DFT results

Formula  Space group  System  Method  Remark  Result
wurtzite zinc oxide  -  Ag$_{\mathrm{Zn}}$–N$_{\mathrm{O}}$ complex, trigonal C_3v center, charge q = -1  HSE06 at r²SCAN's lattice  -  average N–Zn bond length over 3 bonds to the defect N 1.922 Å
zinc-blende ZnSe  F-43m  Li on Zn's site next to N on Se's site, charge -1, C3v symmetry  HSE06 at r²SCAN's lattice  the cell may be too small  mean bond length d_N–Zn from the defect N to its 3 nearest Zn atoms (64-atom host supercell, 1×1×1 k-mesh) 1.990 Å; Li–N bond length at the defect (64-site supercell, single k-point) 2.573 Å